With r²SCAN+rVV10, we obtain for trigonal Zr3Te4S2 in P3m1 a R(450 nm) of 25 %, a R(550 nm) of 38 %, a R(633 nm) of 49 % and a R(650 nm) of 50 %. With r²SCAN, we obtain for tetragonal CaAl12 in I4/mmm a R(450 nm) of 86 %, a R(550 nm) of 86 %, a R(633 nm) of 85 % and a R(650 nm) of 85 %.